First-principles data

rhombohedral Mn2HfZrO6 (#146)
functional: DFT-r2SCAN
net magnetic moment μ: 0.00 Bohr magnetons per atom

tetragonal FeCo2Ir2 (#139)
functional: DFT-r2SCAN
net magnetic moment μ: 1.84 Bohr magnetons per atom

cubic ErAuSb (#216)
functional: r²SCAN+rVV10
remark: 4f moments left out
net magnetic moment μ: 0.00 Bohr magnetons per atom

rhombohedral ZrNbIr2Sn2 (#160)
functional: DFT-r2SCAN
net magnetic moment μ: 0.00 Bohr magnetons per atom

BiCoO3 (R3)
functional: DFT-r2SCAN
net magnetic moment μ: 0.40 Bohr magnetons per atom

beta-tin Si (I41/amd)
functional: DFT-r2SCAN
net magnetic moment μ: 0.00 Bohr magnetons per atom

tetragonal ordered Cs0.8Rb0.2I (#87)
functional: DFT-r2SCAN
net magnetic moment μ: 0.00 Bohr magnetons per atom

orthorhombic K2CoFe2O6 (#21)
functional: r²SCAN+U
net magnetic moment μ: 0.00 Bohr magnetons per atom

orthorhombic ThFe2CAs (#63)
functional: DFT-r2SCAN
net magnetic moment μ: 0.00 Bohr magnetons per atom

rhombohedral CoPtO2 (#166)
functional: DFT-r2SCAN
net magnetic moment μ: 0.00 Bohr magnetons per atom

monoclinic Ti7Ni2Sb8 (#8)
functional: DFT-r2SCAN
net magnetic moment μ: 0.00 Bohr magnetons per atom

monoclinic KY2CuS4 (#12)
functional: DFT-r2SCAN
net magnetic moment μ: 0.00 Bohr magnetons per atom

orthorhombic TlReO4 (#63)
functional: DFT-r2SCAN
net magnetic moment μ: 0.00 Bohr magnetons per atom

Ta3I7 (Cmce)
functional: rev-vdW-DF2
net magnetic moment μ: 0.00 Bohr magnetons per atom

Gd(OH)2Br (P21/m)
functional: r²SCAN+rVV10
net magnetic moment μ: 0.00 Bohr magnetons per atom

orthorhombic ZrIrGe (#62)
functional: DFT-PBE
net magnetic moment μ: 0.00 Bohr magnetons per atom

hexagonal YThB4 (#191)
functional: DFT-r2SCAN
net magnetic moment μ: 0.00 Bohr magnetons per atom

GdBiI5Br (P-1)
functional: r²SCAN+rVV10
remark: the magnetic order is undecided
net magnetic moment μ: 0.88 Bohr magnetons per atom

tetragonal NaAgHgO2 (#107)
functional: r²SCAN+rVV10
net magnetic moment μ: 0.00 Bohr magnetons per atom

Na2ThS3 (P63/mmc)
functional: r²SCAN+rVV10
net magnetic moment μ: 0.18 Bohr magnetons per atom

orthorhombic HgThSe2 (#38)
functional: HSEsol
net magnetic moment μ: 0.00 Bohr magnetons per atom

hexagonal MnIrGa (#194)
functional: DFT-r2SCAN
net magnetic moment μ: 0.00 Bohr magnetons per atom

LaReN3 (Pm-3m)
functional: DFT-r2SCAN
net magnetic moment μ: 0.00 Bohr magnetons per atom

Li2RhH3 (Cmmm)
functional: DFT-r2SCAN
net magnetic moment μ: 0.00 Bohr magnetons per atom

monoclinic Sc3CNCl2 (#10)
functional: r²SCAN+rVV10
net magnetic moment μ: 0.00 Bohr magnetons per atom

trigonal Li2Sr2C6Se3 (#164)
functional: r²SCAN+rVV10
net magnetic moment μ: 0.00 Bohr magnetons per atom

monoclinic BaPS3 (#14)
functional: DFT-r2SCAN
net magnetic moment μ: 0.00 Bohr magnetons per atom

tetragonal Co2NiPt (#123)
functional: DFT-r2SCAN
net magnetic moment μ: 1.28 Bohr magnetons per atom

hexagonal YNb4Fe6Be2 (#191)
functional: DFT-r2SCAN
net magnetic moment μ: 0.80 Bohr magnetons per atom

monoclinic MnMoTeBr3 (#6)
functional: r²SCAN+U+rVV10
net magnetic moment μ: 0.00 Bohr magnetons per atom

Ta4SiB (P4/mcc)
functional: DFT-r2SCAN
net magnetic moment μ: 0.00 Bohr magnetons per atom

AgFeF5 (C2/c)
functional: r²SCAN+rVV10
net magnetic moment μ: 0.00 Bohr magnetons per atom